Simulation summary

* Mo, slab model of the (001) surface, ≈8 Å thick, Mo → Fe substitution at the outermost Mo sites: PBEsol (remark: doubtful) mean density of states in a window of roughly ±0.2 eV centred on EF 0.962 states/eV per atom, spin polarization near EF -7.56 %
* Cd3HgSe2S2 (space group Amm2, #38): WC reciprocal of the direction-averaged inverse hole effective mass 0.150 m_e, Cd3HgS4–Cd3HgSe4 mixing energy (Amm2 endmembers as reference) 4.504 meV per atom
* Ga2Al2NP3 (space group Cm, #8), (010) surface plane, 5.5 Å thick: LDA conduction band minimum below the vacuum level 4.91 eV
* SrCaMg8Ge6 (space group I4/mmm): HSE06 (remark: doubtful: it includes the strain energy of another functional's geometry) SrMg4Ge3–CaMg4Ge3 mixing energy (P4/mmm endmembers as reference) 0.840 meV per atom